DFT results

B3LYP run on manganese tin tantalum oxide MnSnTa2O8 in C2/m finished: net spin moment = 0.42 μB per atom